Simulation summary

Y4C7 (P21/c), interstitial P
functional: r²SCAN
remark: with the framework broken
P binding energy (one added atom): -1.66 eV

NiTa$_{11}$Si$_{24}$ (C2), isolated Ni solute atom
functional: r²SCAN
remark: with the Ni on Si
enthalpy of solution of the dopant: 0.31 eV
dopant solution enthalpy ΔH$_{sol}$ at the solid solubility limit: 1.34 eV
impurity relaxation volume Ω$_{rel}$: 0.1 Å^3
binding energy of the impurity-vacancy pair: -0.38 eV